Calculated properties

Q: What does DFT-r2SCAN give for NaPCO (space group R3m)?
A: The mass density is 1.683 g cm⁻³.

Q: What does DFT-r2SCAN give for β-brass (CuZn) (space group Pm-3m) (-1% biaxial strain in the (111) plane)?
A: The ab-plane ρ × λ is 7.012 10⁻¹⁶ Ω m² and the out-of-plane (c-axis) ρλ product is 7.079 10⁻¹⁶ Ω m².

Task: estimate the DFT-r2SCAN result for AlB2-type ZrB2 (space group No. 191).
Answer: average DOS within approximately ±0.4 eV of the Fermi level 0.094 states/eV per atom

Task: estimate the DFT-PBE result for antifluorite Li2S (-1% uniaxial deformation along [111]).
Answer: E_strain 0.386 meV/atom and uniaxial normal stress (compression negative) -0.802 GPa